First-principles data

Task: estimate the hybrid DFT (HSE06) result for the Zn interstitial in diamond cubic elemental silicon in Fd-3m, cubic (ground-state structure at each charge state q).
Answer: relaxation volume (charge +2, Fermi level at the valence band top) 11.1 Å³, relaxation volume (charge +2, Fermi level at the conduction band bottom) 5.4 Å³, slope of the formation energy with tensile biaxial strain in the (001) plane (charge +2, Fermi level at the valence band top) -85 meV/% and slope of the formation energy with tensile strain under uniaxial stress along [110] (charge +2, Fermi level at the valence band top) -40 meV/%